First-principles data

amorphous SiO2 with 4.1 OH per nm², reaction Mo(CO)6 → Mo(CO)5* + CO at a full inhibitor layer of (dimethylamino)dimethyl(octyl)silane (bound by SiMe2(nOct)(NMe2) + H* → SiC10H23* + C2H7N; 2.8 per nm²), 1.45 nm² cell
functional: r2SCAN+rVV10
remark: an unconfirmed saddle; one patch of a glass that a learned potential made; the slab has a lower form
Bader charge of the reacting O atom at the transition state: -1.68 e
Bader charge of the reacting Mo atom at the transition state: 1.44 e
Bader charge of the reacting C atom at the transition state: 1.16 e